DFT results

| Formula | Case | Method | Remark | Result |
|---|---|---|---|---|
| anatase TiO<sub>2</sub> supercell of 16 formula units with 1 La and 1 Ta substituting for Ti | most stable configuration found, cell and ions fully relaxed, C2 symmetry, ideal anatase axes (a ≤ b), single-domain response at fixed strain, T = 0 K | LDA | the same calculation in r2SCAN+rVV10 missed its lab check; the cell is polar, so this may be a frozen ferroelectric's response | lowest principal static permittivity 21.7; middle principal static permittivity 37.9; highest principal static permittivity 39.1 |
| perovskite-phase SrTiO<sub>3</sub> | single-domain P-1 phase at 0 K, (111) thin film with -0.5% in-plane biaxial strain, axes a<sub>pc</sub> ≤ b<sub>pc</sub> ≤ c<sub>pc</sub>, strain held fixed | r²SCAN+rVV10 with PBEsol's Born charges and ε∞ | this method missed its lab check; a very soft mode makes the permittivity uncertain normal to the film; functionals disagree over twofold along one direction; functionals disagree on whether it's polar; its symmetry isn't settled; omits the quantum motion that keeps real SrTiO3 non-polar | lowest principal static permittivity 2370; middle principal static permittivity 2490; lower bound on the highest principal static permittivity 2400 |